{"formula": "monoclinic ZrPb6O8", "sg": "P2_1/c, No. 14", "case": "gap: G0W0, wavelength: 248, period: 100, width: 30, height: 150", "xc": "Meep, on r2SCAN with the gap of G0W0 from r2SCAN", "wire-grid extinction ratio at 248 nm [dB]": 32.0, "wire-grid transmittance at 248 nm [%]": 35}
{"formula": "tetragonal Mo2Mg2PbSr3O12", "sg": "P4_2/n, No. 86", "case": "gap: HSE06, wavelength: 248, period: 100, width: 30, height: 150", "xc": "Meep, on PBEsol with the gap of HSE06", "wire-grid extinction ratio at 248 nm [dB]": 20.4, "wire-grid transmittance at 248 nm [%]": 45}
{"formula": "tetragonal Ag2SrSiSe4", "sg": "I-42m, No. 121", "case": "gap: HSE06, wavelength: 248, period: 100, width: 30, height: 150", "xc": "Meep, on r2SCAN with the gap of HSE06", "wire-grid extinction ratio at 248 nm [dB]": 43.3, "wire-grid transmittance at 248 nm [%]": 42}
{"formula": "Tl2Nb2O7", "sg": "I212121", "case": "gap: HSE06, wavelength: 248, period: 100, width: 30, height: 150", "xc": "Meep, on r2SCAN with the gap of HSE06", "wire-grid extinction ratio at 248 nm [dB]": 41.6, "wire-grid transmittance at 248 nm [%]": 35}
{"formula": "MgNb2N3", "sg": "P63/mcm", "case": "gap: HSE06, wavelength: 248, period: 100, width: 30, height: 150", "xc": "an index that was given by hand", "remark": "with an index that was given by hand", "wire-grid extinction ratio at 248 nm [dB]": 57.4, "wire-grid transmittance at 248 nm [%]": 41, "film's refractive index n at 248 nm": 2.79, "film's extinction coefficient k at 248 nm": 1.64}
{"formula": "V2WO8", "sg": "Pmmn", "xc": "Meep, on r2SCAN+U with the gap of HSE06", "wire-grid extinction ratio at 248 nm [dB]": 28.9, "wire-grid transmittance at 248 nm [%]": 45}
{"formula": "cubic Mg20SiAs12", "sg": "Im-3, No. 204", "xc": "Meep, on r2SCAN with the gap of HSE06", "wire-grid extinction ratio at 248 nm [dB]": 31.5, "wire-grid transmittance at 248 nm [%]": 49}
{"formula": "orthorhombic NbTaZrON4", "sg": "Cmc2_1, No. 36", "case": "gap: HSE06, wavelength: 248, period: 100, width: 30, height: 150", "xc": "Meep, on r2SCAN with the gap of HSE06", "wire-grid extinction ratio at 248 nm [dB]": 46.4, "wire-grid transmittance at 248 nm [%]": 38}